Computed values

ZrNi2Si2 (I4/mmm, No. 139), (103) surface | RPBE | energy of adsorption of CO (GGA-RPBE): -1.26 eV
Rh3TiTe6 (C2/m, No. 12), (100) surface | RPBE | energy of adsorption of CO (GGA-RPBE): -0.81 eV
Rh8Sn13Te12 (R-3, No. 148), (10-11) surface | RPBE | energy of adsorption of CO (GGA-RPBE): -1.49 eV